{"formula": "Cu2ScSi2", "sg": "No. 139", "xc": "RPBE + Boltzmann transport", "remark": "the same calculation in r2SCAN missed its lab check", "ρ_ph along the a axis at 373 K [μΩ·cm]": 13.6, "ρ_c(373 K), phonon-limited [μΩ·cm]": 15.6, "directionally averaged electron-phonon resistivity at 373 K [μΩ·cm]": 14.2}
{"formula": "H interstitial near the m-HfO2(001)/a-SiO2 interface", "case": "0.5 Å inside a-SiO2 from interface 1, coordinated by 1 O (q = +1) or 2 Hf (q = -1)", "xc": "HSE06", "remark": "one site in one model", "total spin magnetisation in charge state +1 [Bohr magnetons]": 0.00, "shortest bond length of the H atom, to O, charge state +1 [Å]": 0.964, "IAO charge of the H atom, charge state +1 [e]": 0.41}
{"formula": "gas-phase dissociative electron attachment e⁻ + EtOH → CH2CH2OH⁻ + H", "case": "parent molecule: ethanol", "xc": "PBE0-D3(BJ)//ωB97X-D3(BJ)", "remark": "not checked against measurements", "minimum energy thermochemically required for the reaction at 0 K [eV]": 3.66}
{"formula": "gas-phase reaction GaCl2(StBu) → GaCl2(SH) + Me2C=CH2", "xc": "transition-state theory on CCSD(T)//PBE0-D3(BJ)", "remark": "not checked against measurements", "log10 k∞ (s⁻¹) at 200 °C": -9.2, "log10 k∞ (s⁻¹) at 300 °C": -5.1, "log10 k∞ (s⁻¹) at 400 °C": -2.2}
{"formula": "amorphous SiO2 with 4.1 OH per nm²", "case": "band of the antisymmetric deformation of CH3 bonded to N (mixed with the umbrella of CH3 bonded to N; 8 modes per cell) at the reacting site after the step O-H* + SiMe2(NMe2)2 → O-SiMe(NMe2)2* + CH4, 1.5 nm² cell", "xc": "r²SCAN+rVV10", "remark": "not checked against measurements; one small patch, and a learned potential made the glass; the product may have lower forms", "surface-normal component of the infrared intensity per cell [km/mol]": 20}
{"formula": "EtSH adsorbed on bare bixbyite In2O3(111)", "case": "coverage 0.56 per nm², intact", "xc": "r²SCAN+rVV10", "remark": "at best metastable, as a reacted form is lower in r2SCAN+rVV10", "surface deformation energy [eV]": 0.14, "adsorbate contribution to the deformation energy [eV]": 0.01, "adsorbate-slab interaction energy, excluding deformation energies [eV]": -1.21, "dispersion component of the adsorption energy from the nonlocal correlation functional [eV]": -0.32}
{"formula": "amorphous Ga-Zn-O (Ga:Zn = 1:1) containing one interstitial N2 molecule", "case": "E_F = E_CBM, with respect to N2(g), site bordering a void, geometry at charge 0: N2 molecule, both N atoms without metal bonds", "xc": "HSE06", "remark": "a learned potential made the glass; not checked against measurements; without dispersion; one site in one model", "charged-state formation energy (q = 0) [eV]": 0.95}
{"formula": "Si(001)-2×1 without spectator adsorbates", "case": "band of the Ge-Si stretch of SiH bonded to Ge and two Si (mixed with the motion of the slab's own bonds; one mode per cell) at the reacting site after the step SiH2* → SiH* + H* (bridging neighbouring atoms of two dimers in one row (Si and Ge)), simulation cell of 2.4 nm²", "xc": "PBEsol", "remark": "not checked against measurements; the product may have lower forms; less sure, as it couples to atoms that were held", "surface-normal component of the infrared intensity per cell [km/mol]": 0.3}
{"formula": "gas-phase silyl group transfer between Si(CH3)4 and Si2H6 producing CH3Si(CH3)2SiH3 and SiH3CH3", "xc": "ωB97X-D3(BJ)", "molar activation entropy from infinitely separated reactants along the singlet reaction path at 1 bar and 298 K [J/(mol K)]": -173.2, "zero-point energy correction to the activation enthalpy from separated reactants (singlet pathway) [kJ mol⁻¹]": 10.4}
{"formula": "amorphous multicomponent oxide with In, Ga and Zn cations in a mole ratio of 1:3:2", "case": "O atom (bonded to 2 Ga and 1 Zn; 3.31 Å from the defect) at interstitial H (charge -1; as H on metal; nearest metals Ga at 1.6 Å, Ga at 2.5 Å, Zn at 2.8 Å, Zn at 2.9 Å and Zn at 3.4 Å)", "xc": "r2SCAN", "remark": "such values missed their lab check; a learned potential made the glass; usually not the lowest form at this charge; includes a lasting rearrangement of the glass", "oxygen-17 quadrupolar coupling C_Q [MHz]": 4.67, "quadrupolar asymmetry": 0.83}
{"formula": "abstraction TaCl5(g) + SiCl3(g) → TaCl4(g) + SiCl4(g)", "xc": "PW6B95-D3(BJ)//ωB97X-D3(BJ)", "remark": "the same calculation in ωB97M-V missed its lab check on transition metals' reaction enthalpies; strong spin-orbit coupling is left out", "ΔH of reaction at 298 K [kJ mol⁻¹]": -95.9}
{"formula": "RhSi", "sg": "No. 62", "case": "Ni_Rh", "xc": "RPBE + defect scattering theory", "remark": "not checked against measurements; only the initial slope, as a whole at.% may add far less", "isotropic average of the dilute-limit defect resistivity per at.% [μΩ cm per at.%]": 52.2}
{"formula": "fluorinated monoclinic ZrO2(-111), with 18.0 F per nm²", "case": "reaction Zr(CH3)2* + 2 F* → Zr vacancy + ZrF2(CH3)2(g) at a top Zr atom (originally bonded to already come out onto the surface, 6.4 Å from its site, and has 6 F), in a rebuilt form of the surface, 1.33 nm² cell", "xc": "HSE06-D3(BJ)//r²SCAN+rVV10", "remark": "not checked against measurements; includes a rearrangement of the surface; the surface has many rebuilt forms, and lower ones may exist; the surface is metastable, as it has a lower form", "ΔE_des of the etch product [eV]": 2.14}
{"formula": "CoZr6As2", "sg": "No. 189", "case": "r²SCAN geometry", "xc": "r²SCAN + Boltzmann transport with a constant mean free path", "remark": "this method missed its lab check; so anisotropic that a polycrystal's value can lie far from the mean", "ordinary low-field Hall coefficient R_H for B ∥ a at 295 K (negative for electrons) [×10⁻¹⁰ m³/C]": -1.04, "low-field ordinary R_H (295 K, H ∥ c) [×10⁻¹⁰ m³/C]": 9.71, "direction-averaged ordinary low-field Hall coefficient R_H at 295 K (negative for electrons) [×10⁻¹⁰ m³/C]": 2.54}
{"formula": "monoclinic HfO2", "case": "Fe_i, charge 0, spin 1, about C1 symmetry, nucleus: Fe with 3 O at 1.96 to 2.04 Å and 4 Hf at 2.55 to 2.75 Å, part of the defect and with the most spin", "xc": "PBEsol on HSE06 geometries", "remark": "transition-metal guests' couplings missed their lab check; the orbital term is left out, and may be large", "A_iso(⁵⁷Fe) [MHz]": -11.5, "⁵⁷Fe dipolar hyperfine parameter A_dip (A∥ = A_iso + 2A_dip) [MHz]": -7.93}
{"formula": "a-InGaZnO4 model prepared by cooling at 3 K/ps", "case": "O atom (bonded to 2 In, 1 Ga and 1 Zn; 3.72 Å from the defect) at interstitial H (charge -1; as H on metal; nearest metals Zn at 1.6 Å, Zn at 1.8 Å, Ga at 3.0 Å, Zn at 3.4 Å and Zn at 3.4 Å)", "xc": "r2SCAN", "remark": "such values missed their lab check; a learned potential made the glass; usually not the lowest form at this charge; includes a lasting rearrangement of the glass; the sign means little, as η is near 1", "oxygen-17 quadrupolar coupling C_Q [MHz]": 3.12, "quadrupolar asymmetry": 0.96}